r2SCAN+rVV10 predicts that a shorted capacitor of wurtzite Al0.67Sc0.33N (0001) between Ti-ended TiN(111) electrodes (8 cation planes thick, ordered alloy with zigzag chains of the rarer cation, rock-salt TiN strained to fit the film, abrupt single-domain model, with 1 N added for each outermost cation at its top interface, polarized toward the top interface) (remark: not checked against measurements; the electrode is strained by up to 5.6%) has an electric field across the film thickness (negative when opposing the polarisation) of 7.9 MV/cm. PBE0-D3(BJ)//ωB97X-D3(BJ) gives the gas-phase dissociative ionization e⁻ + IrCp(N2) → IrCp + N2⁺ + 2 e⁻ (remark: not checked against measurements) a 0 K thermochemical limit for the reaction of 17.41 eV. r2SCAN+rVV10//rev-vdW-DF2 predicts that Al/Ir-terminated IrAl(110): AlH2(N(CH3)3)* -> AlH2* + N(CH3)3* (remark: the same calculation in rev-vdW-DF2 missed its lab check; a bond is so stretched that an adsorbate may be little more than its pieces; only an estimate, as no saddle converged) has a barrier height from the adsorbed reactant to the transition state of 0.98 eV. HSE06 ΔSCF on r2SCAN geometries predicts that a Ga atom (neighbours O at 1.89, 1.93, 1.94, 1.97 and 2.22 Å; nearest metal In at 2.99 Å; 2.28 Å from the defect) at interstitial H (charge +1; as a hydroxyl; nearest metals Ga at 2.3 Å, In at 2.5 Å, In at 2.5 Å, Ga at 2.7 Å and Ga at 2.9 Å) in amorphous In-Ga mixed oxide with a molar In-to-Ga ratio of 1:2 (remark: not checked against measurements; a learned potential made the glass; without the cell's charged background, about 0.2 eV higher per unit of positive charge) has a XPS chemical shift ΔE_b of the Ga 2p level relative to its mean in the defect-free film of 0.36 eV. B3LYP-D4/C-PCM gives the first intermediate in the aqueous cleavage of the Si-O bond of Si(OH)3-OSn(OH)3 (a cluster model of a silicate of Sn) by HF2⁻ (3 further explicit waters, etchant at 1 mol/L, associative path; at this point: adduct) a Si-O bond distance (bond to the leaving group) of 1.645 Å, a Si-F bond length (entering group) of 1.803 Å and an entering group–reaction centre–leaving group bond angle of 90 deg. r2SCAN+rVV10 gives the reaction Ru(C5H5)(C5H4)* + H2 → RuH(C5H4)* + CpH on Cu2O(100) with 5.6 bridging OH per nm² (a model of copper's native oxide), carrying the product of RuCp2 → C10H9Ru* + H* (by C-H scission, and then H2O leaves to the gas, taking the surface's OH with it) (1.43 nm² cell) (remark: the precursor's own reaction is doubtful) an interatomic distance across the newly formed Ru–H bond in the relaxed product of 1.80 Å. LC-ωPBE-D3(BJ)/SMD//B3LYP-D4 gives HF2⁻-mediated Si–N bond breaking in the Si(NH2)3-NHSi(NH2)3 cluster model of silicon nitride in water (3 further explicit waters, etchant at 1 mol/L, associative path) (remark: this method missed its lab check) a ΔG of the reactant complex vs. separated reactants (25 °C) of 9.4 kJ mol⁻¹, a Gibbs free energy change at 25 °C from the separated reactants to transition state 1 (Si-F bond-forming step) of 25.1 kJ mol⁻¹, a free energy of intermediate 1 (adduct) at 25 °C with respect to the separated reactants of -27.9 kJ mol⁻¹, a ΔG(IM2) relative to isolated reactants (adduct, T = 25 °C) of 21.8 kJ mol⁻¹, a Gibbs energy ΔG of transition state 3 (hydrogen transfer step) with respect to infinitely separated reactants at 25 °C of 25.1 kJ mol⁻¹ and a relative Gibbs energy of intermediate 3 (adduct, 25 °C, separated reactants = 0) of -0.2 kJ mol⁻¹. r2SCAN-D4/SMD//B3LYP-D4 gives the acid hydrolysis of the Si–C bond in Si(OH)3-CH2SiH3 (a cluster model of SiC or SiCO) by H3O⁺ in aqueous solution (6 further explicit waters, etchant at 1 mol/L, direct path with no adduct) (remark: this method missed its lab check; probably too high, as the hydronium must stay beside the bond) a ΔG of the reactant complex vs. separated reactants (25 °C) of 12.3 kJ mol⁻¹, a G_rel of the first TS (H transfer) at 25 °C, referenced to the free reactants of 140.1 kJ mol⁻¹, a Gibbs free energy of the intermediate (bond intact) relative to the separated reactants at 25 °C of 129.6 kJ mol⁻¹, a Gibbs energy of the second transition state relative to the separated reactants (Si-O forms and Si-C breaks, 25 °C) of 133.9 kJ/mol and a G(product complex) − G(separated reactants) at 25 °C of -56.8 kJ mol⁻¹. B2GP-PLYP-D3(BJ)//ωB97X-D3(BJ) predicts that dissociative attachment (e + HfBr → Hf + Br⁻, gas phase) (remark: not checked against measurements; spin-contaminated; an atom's spin-orbit lowering may be too small) has a 0 K thermochemical limit for the reaction of 1.17 eV. HSE06 on r2SCAN geometries gives an O atom (of a hydroxyl; neighbours Zn at 2.09 Å (which has 4 O), In at 2.20 Å (5 O), In at 2.33 Å (6 O); H at 0.984 Å; 0.98 Å from the defect) at interstitial H (charge -1; as a hydroxyl; nearest metals Zn at 2.3 Å, Zn at 2.5 Å, In at 2.8 Å, In at 2.8 Å and Zn at 2.9 Å) in a-InGaZnO (In:Ga:Zn = 3:1:2) (remark: such values missed their lab check; a learned potential made the glass; it may ionize in a larger cell; metals trap two of the electrons, and in HSE06 such forms are almost never as stable as charge +1) a ¹⁷O quadrupolar coupling constant C_Q of -4.93 MHz and a quadrupolar asymmetry parameter η_Q of 0.20. B2GP-PLYP-D3(BJ)//ωB97X-D3(BJ) predicts that the gas-phase dissociation TeOBr2 → TeBr2 + O (remark: not checked against measurements) has a BDE at 0 K of 3.57 eV. LDA gives a 4-layer stack of BN in Ab Bc Ca Bc stacking (sites lettered from the bottom, anions in capitals) (remark: not checked against measurements) a distance between neighboring atomic planes at the interface of layers 1 and 2 from the bottom of 3.228 Å, a distance between neighboring atomic planes at the interface of layers 2 and 3 from the bottom of 3.233 Å and a distance between neighboring atomic planes at the interface of layers 3 and 4 from the bottom of 3.227 Å. scalar-relativistic r2SCAN predicts that an isolated pair of neutral Ge and I atoms (lowest electronic state found, relative to the separate atoms) (remark: not checked against measurements) has an interaction potential at an internuclear distance of 1.3 Å of 54.50 eV, an interaction potential at an internuclear distance of 1.4 Å of 36.19 eV, an interaction potential at an internuclear distance of 1.5 Å of 23.57 eV, an interaction potential at an internuclear distance of 1.6 Å of 14.81 eV, an interaction potential at an internuclear distance of 1.8 Å of 4.505 eV and an interaction potential at an internuclear distance of 2 Å of -0.324 eV. ωB97M-V//ωB97X-D3(BJ) gives bond cleavage in gaseous MoF2Cl⁻ yielding MoFCl⁻ and a neutral F atom (remark: not checked against measurements) a dissociation energy D_0 of 5.18 eV. DD-PBE0 on HSE06 geometries gives hydrogen in an interstitial position adjacent to hydrogen in an interstitial position in sinoite (N2OSi2) (charge +1, spin 1/2, about C1 symmetry, nucleus: N with 1 H at 1.06 Å and 3 Si at 1.82 to 1.84 Å, 2.55 Å from the atom with the most spin) (remark: this charge is never the stable one) an isotropic part of the nitrogen-14 hyperfine tensor of 11.6 MHz, a ¹⁴N anisotropic hyperfine constant b (A∥ = a + 2b) of 3.49 MHz, a ¹⁴N nuclear quadrupole coupling constant of 1.21 MHz and a spin-up minus spin-down electron count in the atom's Voronoi cell of 0.053 electrons. transition-state theory on RPBE//r2SCAN+rVV10 gives the etch step *MoOF + *F → MoOF2(g) (the Mo is an adatom, and takes F from the terrace) on F-covered Mo(110) (3.6 F atoms per nm² on the terrace) (1.12 nm² cell) (remark: not checked against measurements; a higher saddle may lie on the way; a lower path may exist; the products lie above the transition state) a log10 k for crossing the barrier at 25 °C (k in s⁻¹) of 0.7, a log10 k for crossing the barrier at 250 °C (k in s⁻¹) of 5.8 and a log10 k for crossing the barrier at 600 °C (k in s⁻¹) of 8.5. r2SCAN+rVV10 predicts that HfI4 adsorbed on a full inhibitor layer of acetic acid (bound by AcOH → C2H3O2* + ½ H2; 6.7 per nm²), less one molecule per cell, on clean Cu(111) (1.48 nm² cell) (remark: not checked against measurements) has a non-dissociative adsorption energy (negative if bound) of -0.73 eV. optB88-vdW//rev-vdW-DF2 gives the reaction of adsorbed cyclo[CH(O)CHCHCHCHCH] with adsorbed O to adsorbed cyclo[CCHCH(O)CHCHCH] and OH on Ir(211) (remark: the same calculation in rev-vdW-DF2 missed its lab check) an E_a relative to separately adsorbed reactants of 1.59 eV. PBEsol predicts that wurtzite AlN doped with 41.7% Sc on the cation sites, with the dopants aligned in continuous columns along the c axis (stress-free, Al28Sc20N48 cell, single domain) has a piezoelectric tensor component e33 of 3.19 C/m2, a piezoelectric tensor component e31 of -0.84 C/m2, a piezoelectric tensor component e15 of -0.22 C/m2 and an e31,f piezoelectric coefficient of a substrate-clamped film of -3.62 C/m2. PBEsol + non-self-consistent spin-orbit coupling on rescaled r2SCAN geometries predicts that an unsupported 2.38-nm-thick nanosheet with (111) faces, made of Au (Fm-3m, #225) (10 atomic layers) has a N(E_F) of 0.308 states/(eV atom). r2SCAN predicts that polar orthorhombic (Pca21) Hf0.5Zr0.5O2 with Ga on 3.12% of the cation sites and Ta on 3.12% of the cation sites (stress-free, one quasi-random Hf15Zr15GaTaO64 cell, single domain, axis 1 the long one and 3 along the polarization as counted from fluorite) (remark: not checked against measurements) has a piezoelectric tensor component e33 of -1.50 C/m2, a piezoelectric tensor component e31 of -2.34 C/m2, a piezoelectric tensor component e32 of -1.79 C/m2, a piezoelectric tensor component e15 of -0.38 C/m2 and a piezoelectric tensor component e24 of 0.71 C/m2. r2SCAN predicts that substitutional carbon adjacent to hydrogen in an interstitial position in Si (in its lowest form at each charge) has a relaxation volume (charge state +1, electron reservoir at the VBM) of -9.9 Å^3, an Ω_rel for q = +1 with E_F at the conduction-band minimum of -12.7 Å^3, a ∂E^f/∂ε_biax, (001) plane, tensile ε > 0, q = +1, E_F = VBM of 76 meV/%, a strain sensitivity of the defect formation energy under [110] uniaxial tensile stress, signed minimum over orientations (q = +1, Fermi level at VBM) of -4 meV/% and a maximum strain derivative of the defect formation energy over orientations, uniaxial tension along [110], charge state +1, Fermi level at the VBM of 75 meV/%. r2SCAN+rVV10//rev-vdW-DF2 gives the reaction SiHCl3* → SiCl3* + H* on Si-terminated Mo3Si(110) (remark: the same calculation in rev-vdW-DF2 missed its lab check; the saddle is mainly another motion than the bond's breaking; the top lies below the separated reactants or products) a barrier height from the adsorbed reactant to the transition state of -0.01 eV and a TS energy vs. gas-phase reactant of -0.53 eV. B2GP-PLYP-D3(BJ)//ωB97X-D3(BJ) gives the reaction VCl3(SH)(g) → VCl3(g) + SH(g) (remark: not checked against measurements) a BDE at 0 K of 2.63 eV.